[r²SCAN] CrMnRuSb in F-43m, neutral Cr vacancy, 32-atom cell: mean outward relaxation of the nearest neighbours around the defect = -0.132 angstrom, maximum host-atom displacement Δr_max = 0.154 angstrom
[r²SCAN] ordered Ga₀.₅Al₀.₅As₀.₅Sb₀.₅ in No. 156, neutral antisite Ga on the Sb sublattice (next to 4 Ga), 36-atom host supercell: mean outward relaxation of the nearest neighbours around the defect = -0.157 angstrom, maximum host-atom displacement Δr_max = 0.179 angstrom
[r²SCAN] V-Ir compound V₁₁Ir in No. 12, neutral vanadium vacancy (site 4 of 5), 24-atom host supercell: mean outward relaxation of the nearest neighbours around the defect = -0.109 angstrom, maximum host-atom displacement Δr_max = 0.120 angstrom
[r²SCAN] Pb2SSe in P4/nmm, neutral Se vacancy, 32-atom cell: mean outward relaxation of the nearest neighbours around the defect = -0.127 angstrom, maximum host-atom displacement Δr_max = 0.510 angstrom